Computed values

With DFT-r2SCAN, we obtain for a (131) slab of Sn4Ba3Ge2 (space group C2/m) a work function Φ of 3.33 eV.
Calculations on GaCu3O6 (space group R-3m) with DFT-r2SCAN yield a calculated density of 4.56 g/cm3, a signed distance to the hull of all other phases (positive above) of 152 meV/atom and an atomisation energy per atom of 4.00 eV/atom.